Simulation summary

Cd2N27Sc25 in I4/mmm, middle pair / r2SCAN+rVV10 / near-Fermi-level density of states (DOS, window half-width ≈ 0.4 eV): 0.177 states/eV per atom
Al8CaSr3 in P3m1, La substituting for Sr (next to 12 Al and 4 Sr), 1 in 9 / r2SCAN+rVV10 / near-Fermi-level density of states (DOS, window half-width ≈ 0.4 eV): 0.457 states/eV per atom
CLa5Se4 in I4, P substituting for Se, 1 in 12 / rev-vdW-DF2 / near-Fermi-level density of states (DOS, window half-width ≈ 0.4 eV): 0.406 states/eV per atom
AgCl6Te in Fm-3m / r2SCAN-L / near-Fermi-level density of states (DOS, window half-width ≈ 0.4 eV): 0.158 states/eV per atom